Calculated properties

Task: estimate the DFT-r2SCAN result for orthorhombic Sb2Te2Se in Immm.
Answer: lowest optical phonon at the zone centre (negative if imaginary) -69.71 cm⁻¹

Q: What does DFT-PBEsol give for monoclinic Fr3Cs3H2Br4 in C2/m?
A: The lowest optical phonon at the zone centre (negative if imaginary) is 21.43 cm⁻¹, the mean electronic relative permittivity is 2.899 and the long-wavelength refractive index (mean over directions) is 1.703.